1. Rb3NbSe4 (space group I-43m): DFT (PBE) net magnetic moment 0.0 μB per atom
2. NbSb (space group P6₃/mmc): DFT (r2SCAN) net magnetic moment 0.0 μB per atom
3. Fe7RhN2 (space group Fm-3m): DFT (r2SCAN) net magnetic moment 2.0 μB per atom
4. NaTl2Fe3O6 (space group P1): DFT (r2SCAN) net magnetic moment 0.0 μB per atom
5. strontium hydroxyfluoride (space group P1): r2SCAN+rVV10 net magnetic moment 0.0 μB per atom
6. BABF (space group P6₃/m): DFT (r2SCAN) net magnetic moment 0.0 μB per atom
7. Fe₃PdF₁₂ (space group C2/c): r2SCAN+U net magnetic moment 0.0 μB per atom
8. Be4AlBN2 (space group R-3m): DFT (PBE) net magnetic moment 0.0 μB per atom